Task: estimate the mBEEF result for NaLiAgF6 (P-31c) (remark: doubtful: it includes the strain energy of another functional's geometry).
Answer: formation enthalpy -1.95 eV per atom

Task: estimate the rev-vdW-DF2 result for Mg2Al2S2Se3 (P-3m1, No. 164).
Answer: formation enthalpy -1.22 eV per atom

Q: What does PET-OMat-S (machine-learned potential) give for SrLuCuS2Se (Cmcm, No. 63)?
A: The formation enthalpy is -1.62 eV per atom.

Task: estimate the HSE06 result for Hf2Si2CGe3 (Cmm2) (remark: doubtful: it includes the strain energy of another functional's geometry).
Answer: formation enthalpy 0.19 eV per atom

Q: What does PBEsol give for Sc4TiMnCu6 (P-3m1)?
A: The formation enthalpy is -0.14 eV per atom.

Task: estimate the HSE06 result for Ba3CaTe4 (P4/mmm).
Answer: formation enthalpy -1.95 eV per atom

Task: estimate the PBEsol result for Ba2PtCu (P21/m, No. 11).
Answer: formation enthalpy -0.39 eV per atom

Q: What does LDA give for MnRh4CuGa2 (P4/mmm, No. 123)?
A: The formation enthalpy is -0.40 eV per atom.

Task: estimate the RPA@PBEsol result for MnPtCo2 (P4/mmm) (remark: doubtful: it includes the strain energy of another functional's geometry).
Answer: formation enthalpy -0.05 eV per atom

Task: estimate the PBEsol result for LaMn2Sn2N (Cmmm, No. 65).
Answer: formation enthalpy -0.38 eV per atom

Task: estimate the r²SCAN+rVV10 result for Sn2HfSiO6 (R3).
Answer: formation enthalpy -2.55 eV per atom

Q: What does PET-OMat-S (machine-learned potential) give for Mo2Mn3Al (Cmmm)?
A: The formation enthalpy is -0.13 eV per atom.

Q: What does PBEsol give for Fe5PbAl4 (P4/mmm)?
A: The formation enthalpy is -0.09 eV per atom.

Task: estimate the r²SCAN+rVV10 result for PbS2O8 (C2/m).
Answer: formation enthalpy -1.22 eV per atom

Task: estimate the r2SCAN result for MgGaAlSe2TeS (P1) (P1 order with 67% unlike pairs).
Answer: formation enthalpy -0.98 eV per atom

Q: What does r2SCAN give for Mg2BeCd2HgTe6 (Pm, No. 6)?
A: The formation enthalpy is -0.61 eV per atom.